{"compound": "bare AlN(10-10)", "system": "O atom (bonded to H and C, and to Al of the surface) of intact adsorbed MeOH, coverage 1.08 per nm²", "method": "PBEsol ΔSCF on r2SCAN+rVV10 geometries", "remark": "its lab check passed, but had no case like this; at best metastable, as a reacted form is lower", "core-level O 1s binding energy (from the vacuum level of the adsorbate-free surface, calibrated to one measured line) [eV]": 539.85}